Computed values

Q: What does transition-state theory on optB88-vdW//r2SCAN+rVV10 (no better than guessing on published processes) give for the initial uptake of tetraisopropoxohafnium with no inhibitor on bare Cu(111) vs. AlN(0001), surface Al atoms ¾ NH$_{2}$-capped and ¼ NH$_{3}$-capped (10 Pa precursor partial pressure) (remark: r2SCAN+rVV10 missed its lab check on sticking probabilities; first steps on ideal surfaces, not a film's selectivity; the limits are for a further step that takes 1 s or no time; this approach missed its lab check on selectivity; uptake on AlN may be too low; uptake on Cu(111) may be too high)?
A: The lower bound on the orders of magnitude by which uptake is faster on Cu(111) than on AlN at 150 °C is 0.0, the lower bound on the orders of magnitude by which uptake is faster on Cu(111) than on AlN at 250 °C is 2.7, the lower bound on the orders of magnitude by which uptake is faster on Cu(111) than on AlN at 350 °C is 2.6, the upper limit of log10(R_Cu(111)/R_AlN) for uptake at 150 °C is 2.3, the upper limit of log10(R_Cu(111)/R_AlN) for uptake at 250 °C is 3.7 and the upper limit of log10(R_Cu(111)/R_AlN) for uptake at 350 °C is 4.6.

Task: estimate the r2SCAN+rVV10 result for wurtzite Al$_{0.67}$Sc$_{0.33}$N alloyed with Y at 16.7% of the cation sites (zero pressure, one Al$_{24}$Sc$_{16}$Y$_{8}$N$_{48}$ SQS, single-domain state) (remark: not checked against measurements).
Answer: stiffness coefficient C11 255 GPa, stiffness coefficient C12 150 GPa, stiffness coefficient C13 130 GPa, stiffness coefficient C33 168 GPa and stiffness coefficient C44 96 GPa